Simulation summary

Within r2SCAN+rVV10//rev-vdW-DF2, the reaction CH3OH* → CH3* + OH* on Ru(0001) precovered with 0.6 cymene per nm² (1.59 nm² cell, cymene: p-cymene) (remark: the same calculation in rev-vdW-DF2 missed its lab check on clean surfaces' barriers) is found to have a transition-state energy relative to the adsorbed reactant of 1.83 eV, a reverse reaction barrier with respect to separately adsorbed products of 2.82 eV and an energy of the activated complex relative to the reactant in the gas phase of 0.99 eV.
Within RPBE//rev-vdW-DF2, the reaction SiH3CH3* → CH3* + SiH3* on Ni-terminated δ-Ni2Si(100) (axes b < a < c) precovered with 5.7 CO per nm² (A = 1.05 nm²) (remark: the layer rearranges into a higher form than its reference, and a lower one may exist; only an estimate, as no saddle converged; the clean surface's value is doubtful) is found to have a transition-state energy relative to that on the clean surface, both referenced to the gas phase of 1.48 eV.